Computed values

crystal  case  theory  remark  vertical ionization potential [eV]  adiabatic ionisation potential (AIP) [eV]  EA_vert [eV]  adiabatic electron affinity (AEA) [eV]  vertical detachment energy of the anion [eV]
gaseous SnH(CF3)  name: hydrido(trifluoromethyl)tin  ωB97M-V//ωB97X-D3(BJ)  not checked against measurements  9.47  8.98  1.61  1.72  1.77